Calculated properties

the reaction ScCp3* → Sc(cyclo[CCHCHCHCH])Cp2* + H* on Al/Sc-terminated Al3Sc(111) precovered with 10.3 Sc per nm², 2.03 nm² cell / rev-vdW-DF2 (remark: this method missed its lab check on clean surfaces' barriers; the barrier may be far too high, as the top wasn't joined to the reactant; no saddle, as the path falls straight to the products; further bonds break past the saddle) / barrier along the proposed path, relative to the gas-phase reactant -3.67 eV
clean Si0.5Ge0.5(100)-p(2×2) surface with buckled dimers, recoil ejection of Si from the surface, kick along the outward normal to the Si atom, which has 3 Si-Ge and 1 Si-Si bonds to the surface and lies 1.55 Å below the highest atom, 1.22 nm² cell at 0 K / r2SCAN molecular dynamics (remark: not checked against measurements) / estimated final outward KE of ejected Si following a recoil of 9.686 eV 0.38 eV / estimated final outward KE of ejected Si following a recoil of 10.7 eV 1.63 eV
elementary step SiH3N(CH3)2* → SiH2N(CH3)2* + H* on the Si termination of Mo3Si(110) at 17.7 nm⁻² Mo precoverage, simulation cell of 1.35 nm² in the surface plane / RPBE//rev-vdW-DF2 (remark: the saddle is mainly another motion than the bond's breaking) / energy of the activated complex relative to the reactant in the gas phase -1.93 eV / transition-state energy relative to that on the clean surface, both referenced to the gas phase -0.96 eV
bare tetragonal W2N(001), of the β-Mo2N type, ordered monolayer of the phosphonic acid C8H19O3P (R-PO(OH)2 → RPO3H* + ½ H2, R = octyl), 3.64 molecules per nm², 2 per cell / rev-vdW-DF2 (remark: this kind of calculation missed its lab check; such tilts were far too large) / average chain tilt angle with respect to the surface normal 46.5 °
amorphous Ga-Zn oxide (Ga:Zn = 2:1), O atom (bonded to 3 Ga at 1.86 to 1.87 Å), defect-free, quenched sample 3 / LAK on r2SCAN geometries (remark: such values missed their lab check; a learned potential made the glass) / ¹⁷O quadrupole coupling constant (C_Q) 4.65 MHz
N2H4* → 2 NH2* on Cp-precovered Mo(321) (2.4 Cp/nm²), simulation cell of 1.67 nm² in the surface plane / RPBE//rev-vdW-DF2 (remark: the layer has a lower arrangement that the search missed; any barrier to entering the layer is left out) / energy of the activated complex relative to the reactant in the gas phase -0.09 eV
monoclinic O2Zr [P21/c], Sr_{Zr}–H_{i} center, lowest formation energy configuration for each q / r2SCAN (remark: not checked against measurements) / V_rel (q = -1, EF = VBM) 17.9 Å3 / charge-state -1 relaxation volume, Fermi level pinned to the conduction band edge 17.8 Å3 / dΔE_f/dε for (001) in-plane biaxial strain (positive in tension), q = -1, εF = 0 at the VBM -296 meV/% / formation energy change per unit tensile strain under [100] uniaxial stress, q = -1, EF at the valence band maximum -153 meV/%
Si [Fd-3m], As interstitial at the Lomer dislocation, Burgers vector 1/2⟨110⟩, line along ⟨110⟩, glide plane (001), core structure: 5/7 ring, one defect per 15.4 Å of line / r2SCAN (remark: the crystal between the cell's cores is strongly sheared) / distance between As and its closest neighboring atom at the core, charge -1 2.26 Å / Loewdin partial charge of the arsenic atom at the dislocation core, for overall defect charge -1 -0.30 e / distance from the dislocation core center to the most stable site, q = -1 1.4 Å / excess Voronoi volume, in the undecorated dislocation core, of the lowest-energy site for defect charge -1 9.0 %
clean Pt(111), C atom (bonded to H, O and 2 C) of intact adsorbed iPrOH, adsorbate coverage of 0.94 per nm² / r2SCAN on r2SCAN+rVV10 geometries / atoms-in-molecules (AIM) charge on C in the ground state 0.43 e / Bader charge on core-ionised C, counting the hole's positive charge -0.63 e / core-hole-induced increase in the adsorbate's Bader electron count (overestimates CT) 0.36
amorphous In-Ga-Zn oxide (In:Ga:Zn = 2:3:1), O atom (bonded to 1 In, 1 Ga and 1 Zn; 2.78 Å from the defect) at an O vacancy with one H 2.0 Å away (charge -1; as H on metal; the missing O was bonded to 1 In and 2 Ga; the metals nearest to the vacant site are In at 1.5 Å, Ga at 2.0 Å, Ga at 2.6 Å, Zn at 3.3 Å and Ga at 3.4 Å) / HSE06 on r2SCAN geometries (remark: such values missed their lab check; a learned potential made the glass; it may ionize in a larger cell; metals trap two of the electrons, and in HSE06 such forms are almost never as stable as charge +1) / ¹⁷O quadrupole coupling constant (C_Q) 5.93 MHz
amorphous SiO2 surface with an OH density of 4.1 nm⁻², reaction O-H* + O-POCl2* → (O)2POCl* + HCl (later ligand exchange; following O-H* + POCl3 → O-POCl2* + HCl; the grafted P is bonded to one O of the surface), 1.45 nm² slab cell / r2SCAN+rVV10 (remark: not checked against measurements; one patch of a glass that a learned potential made) / energy of reaction to the separated products 0.31 eV / energy of reaction to the separated products, best of the sites examined 0.21 eV / surface reaction energy excluding product desorption 0.04 eV / desorption energy of the gaseous product 0.27 eV
elementary step AlH2(CH3)* → AlH2* + CH3* on RuAl(110) with mixed Al/Ru termination / harmonic transition-state theory on r2SCAN+rVV10//rev-vdW-DF2 (remark: the same calculation in rev-vdW-DF2 missed its lab check on barriers; a bond is so stretched that an adsorbate may be little more than its pieces; the barrier may be far too high, as the path may not begin at the reactant's lowest pose; no saddle, as the path falls straight to the products; the slab's lower magnetic state isn't used) / log10 of the rate constant of the forward reaction in s⁻¹ at 200 °C -2.4 / log10 of the rate constant of the forward reaction in s⁻¹ at 300 °C 0.0 / log10 of the rate constant of the forward reaction in s⁻¹ at 400 °C 1.7
Ge(100)-2×1 with the dangling bond of every dimer atom saturated by one H, etch step (*Ge)2(*GeH)Ge(OH) + H2O(g) + H2O(g) → (*Ge)(*GeH)Ge(OH)2 + *GeH + H2O(g) (H2O breaking the Ge-Ge back bond, with a second H2O as the proton's relay), periodic slab with a lateral area of 1.28 nm² / transition-state theory on HSE06-D3(BJ)//r2SCAN+rVV10 (remark: r2SCAN+rVV10 missed its lab check on barriers) / log10 of the elementary-step rate constant in s⁻¹ from the adsorbed state at T = 25 °C -20.8 / log10 of the elementary-step rate constant in s⁻¹ from the adsorbed state at T = 250 °C -7.0 / log10 of the elementary-step rate constant in s⁻¹ from the adsorbed state at T = 600 °C 0.4
V_OH defect (one H inside an O vacancy) in a-Al-Sn-Zn-O with Al:Sn:Zn = 1:2:4, EF at the conduction band edge, referenced to half the total energies of O2 and H2 / HSE06 (relaxed in HSE06) (remark: a learned potential made the glass; not checked against measurements; some of its traps are shallow in r2SCAN, and may ionise in a larger cell; at some sites another trap is over 1 eV lower) / σ(E_f) over sites, q = -1 0.62 eV
HfO4Zr [P21], Ba_{Zr}, ordered phase of the alloy, optimal growth conditions for incorporation, chemical potentials of -5.74 eV (Ba) and -9.04 eV (Zr) relative to their elemental references / r2SCAN with HSE06 band edges + a polaron self-interaction correction (remark: not converged with the cell's size; not checked against measurements) / defect formation energy at the valence band maximum (q = -1) 6.64 eV
clean In2O3(111) (bixbyite, space group Ia-3), C atom (bonded to O and 2 C, and to O of the surface) of intact adsorbed acetylacetone (enol), adsorbate coverage of 0.56 per nm² / HSE06 ΔSCF on r2SCAN+rVV10 geometries (remark: at best metastable, as a reacted form is lower) / C 1s binding energy (referenced to the vacuum level of the adsorbate-free surface, calibrated to one measured line) 292.96 eV